DFT results

Crystal	Space group	System	Theory	Remark	Result
alpha-PbO2-type MgH$_2$	-	(001)-plane biaxial strain: +2%, cell clamped out of plane	TPSS	-	calculated bandgap 4.17 eV
trigonal CrSSe	P3m1, no. 156	-	LDA	-	N(E) within ~0.2 eV of E$_F$ 0.583 states/eV per atom; ⟨v$_F$⟩ 3.255 10⁵ m/s; spin polarisation near the Fermi level 76.65 %; maximum local spin moment 2.273 Bohr magnetons
defect chalcopyrite In$_2$CdTe$_4$	-	uniaxial strain ε = +1.6% along [001]	r²SCAN	-	ε$_s$ 11.4
orthorhombic InSc$_2$N$_3$	Immm, no. 71	-	r²SCAN	doubtful: it includes the strain energy of another functional's geometry	E$_{form}$ -1.43 eV per atom